Computed values

B3LYP-D4/C-PCM with no outer waters predicts that [Ru(C2H6O7P2)(H2O)4] in water (octahedral, singlet, ligand bound by 2 phosphoryl O, protonated at alcohol O and phosphoryl O ×2; ligand, in any protonation state: 1-hydroxyethane-1,1-diphosphonate) has a largest harmonic wavenumber of 3800 1/cm.

B3LYP-D4/C-PCM with no outer waters predicts that aqueous [Ce(C3H6NO2)(H2O)7]²⁺ (capped square antiprismatic, doublet, ligand bound by 1 amine N and 1 carboxyl O; ligand, in any protonation state: L-alaninate) has a largest harmonic wavenumber of 3843 1/cm.

B3LYP-D4/C-PCM with no outer waters gives [Co(C6H4O7)(H2O)3]- in aqueous media (octahedral, singlet, ligand bound by 1 alcohol O and 2 carboxyl O; ligand, in any protonation state: citrate) a largest harmonic wavenumber of 3804 1/cm.

B3LYP-D4/C-PCM with no outer waters gives [LaCl2(OH)(H2O)4] in water (distorted pentagonal bipyramidal, singlet) a largest harmonic wavenumber of 3872 1/cm.